First-principles data

r²SCAN + spin-orbit coupling run on monoclinic Ca₄O₃F₂ (C2/m, No. 12), p-type transport finished: S (600 K, doping 1e+18 cm⁻³) = 762 μV/K, S (600 K, doping 1e+19 cm⁻³) = 564 μV/K, S (600 K, doping 1e+20 cm⁻³) = 367 μV/K, S (600 K, doping 1e+21 cm⁻³) = 179 μV/K
r2SCAN run on InGa7As8 (F-43m) finished: fixed-lattice dE_VBM/dT at 300 K = 0.14 meV/K, shift of the valence band top due to zero-point vibrations in a fixed cell = 20 meV, valence band edge shift at 300 K (fixed lattice) = 49 meV
r²SCAN+U run on ramsdellite MnO₂, at a temperature of 600 K finished: median group velocity vg of the heat carriers in the most thermally resistive direction = 2.8 km s⁻¹, median relaxation time of heat-carrying phonons along the lowest-κ direction = 12 ps
r2SCAN run on NaYP2O7 (P21) finished: Psp = 0.9 μC/cm², upper limit of the energy barrier to polarisation reversal = 10.1 meV per atom, upper bound on the polar well depth = 10.1 meV per atom, E_nonpolar − E_polar = 10.1 meV per atom